First-principles data

Ba4Te3O (Pm-3m) by PBEsol → harmonic mean of the directional hole effective masses 1.143 m_0, G_Hill 20.01 GPa, Young's modulus (Voigt–Reuss–Hill average) 50.44 GPa, highest Γ-point phonon frequency of the simulation cell 132.4 1/cm, Hill-averaged Poisson ratio 0.260, longitudinal wave velocity of the polycrystalline aggregate 3.456 km/s
CuK4RbO2Se (P4/mmm, #123) by r2SCAN+D4 (remark: doubtful) → harmonic mean of the directional hole effective masses 3.484 m_0
KNaTeBr2Cl4 (C2) by r2SCAN (remark: doubtful) → harmonic mean of the directional hole effective masses 2.786 m_0
rubidium silver telluride (RbAg3Te2) (P-3m1, #164) by rMS-RPBEl → harmonic mean of the directional hole effective masses 0.648 m_0